PBEsol+SOC run on intermetallic CaMg6La in P-6m2, No. 187 finished: DOS within ~0.2 eV of E_F = 0.875 states/eV per atom
HSE06+D3 run on CO2 in Pbcn, at 6 GPa finished: calculated smallest valence-to-conduction band gap at the same k-point = 8.684 eV
PBEsol run on SrCaPd2Sn4Si2 in C2 finished: DOS within ~0.2 eV of E_F = 0.368 states/eV per atom
PBEsol run on H8NC3Cl in P21/c, No. 14, +2.4% uniaxial strain along [010], other dimensions held finished: ε_s = 4